Simulation summary

[MACE-MPA-0 (machine-learned potential)] Fe₃Ni₄ (space group R3̄m, no. 166): shear modulus (Hill average) = 73.65 GPa, Young's modulus (Hill average) = 193.6 GPa, elastic constant C11 = 281.0 GPa, elastic constant C12 = 115.0 GPa, elastic constant C13 = 106.7 GPa, elastic constant C33 = 351.8 GPa
[GGA-PBEsol] rock salt GeC(001) surface (space group Fm3̄m, no. 225), 19.5 Å film: work function = 4.6 eV
[rVV10] W2Se3Te (space group Cm), Cr substituting for W (site 1 of 3), 1 in 8 (remark: doubtful): lattice constant a = 6.794 Å, lattice constant b = 27.13 Å, lattice constant c = 3.404 Å, mean distance from the doped site to its 6 nearest neighbours = 2.516 Å, change in volume per atom = -0.693 %
[r2SCAN+D3(BJ)] LiBiCl₄ (space group C2/m, no. 12) (remark: doubtful): mean electron effective mass = 0.77 m_e
[r2SCAN+rVV10] CoAs (space group Pnma), (010) surface, 5.2 Å film (remark: doubtful): work function = 5.0 eV
[GGA-PBE] HfZr3Au6In6 (space group Fmm2): lattice constant a = 8.617 Å, lattice constant b = 8.617 Å, lattice constant c = 17.65 Å
[GGA-PBE] Ni₂GeSi, film with its surfaces parallel to the (100) planes, about 9 Å thick: work function = 4.6 eV
[HSE] KO₃Br(112̄0) surface (space group R3m, no. 160), 12.1 Å film: theoretical smallest direct gap = 5.782 eV
[LDA] AgCu₂Sn (space group P2₁/m, no. 11): density of states within about 0.2 eV of the Fermi level = 0.257 states/eV per atom
[rev-vdW-DF2] Sn₃SSe₂ (space group P3̄m1, no. 164), neutral Sn_S defect, 24-atom cell, from the pure elements (remark: doubtful: it includes the strain energy of another functional's geometry): formation energy = 2.2 eV
[GGA-PBEsol] Al₅In₃O₁₂ (space group P1, no. 1) (remark: doubtful: it includes the strain energy of another functional's geometry): formation energy = -2.5 eV/atom
[HSEsol] ScGeBiTe4 (space group R3m), sheet, 1 layer (remark: doubtful): electron affinity = 4.9 eV